## NiSi(010) (clean surface, Pnma indexing, b = shortest axis), surface Ni atom (bonded to 4 Si, and to N of the adsorbate; level with the adsorbate-free surface's top heavy atom) beside adsorbed atomic N, surface coverage 0.89 nm⁻²
RPBE ΔSCF on r²SCAN+rVV10 geometries results
remark: its lab check passed, but had no case like this; the thin slab distorts; the surface is metastable, as it has a lower form
Ni 2p3/2 binding energy shift relative to the substrate peak: -0.97 eV